formula	symmetry	case	theory	remark	formation energy (EF = Eg/2) [eV]
orthorhombic strontium thioaluminate	Fddd, No. 70	F(S) defect, Wyck. 32h, x/a = 0.01, y/b = 0.35, z/c = 0.5, allowed chemical potentials that minimize the defect's E_f	r2SCAN with HSE06 band edges	-	0.87
BiRhS	P213	Bi vacancy, in the growth that favours it most	r2SCAN with HSE06 band edges	further charges may be stable	2.79
rhombohedral KTbS₂	R3̄m, No. 166	Hᵢ defect, at the allowed chemical potentials that minimize its formation energy	r2SCAN+rVV10 with HSE06 band edges	-	1.68
wurtzite InAs	P63mc	N on As's site, in the growth that favours it most	r2SCAN+rVV10 with HSE06 band edges	-	1.69
ZrO2	Pca21	C on O's site, site 4a at 0.13 0.43 0.36, in the growth that favours it most	r2SCAN with HSE06 band edges	further charges may be stable	3.94
rhombohedral InSiTe	R3̄m, No. 166	F(Te) defect, at the allowed chemical potentials that minimize its formation energy	r2SCAN+rVV10 with HSE06 band edges	-	1.17
monoclinic divanadium pentoxide	C2/m, No. 12	Ti(V) defect, chemical potentials set by the host's decomposition products	r2SCAN+rVV10 with HSE06 band edges	-	1.75
rhombohedral TlDySe₂	R3̄m, No. 166	V(Tl) defect, at the allowed chemical potentials that minimize its formation energy	r2SCAN+rVV10 with HSE06 band edges	-	-0.62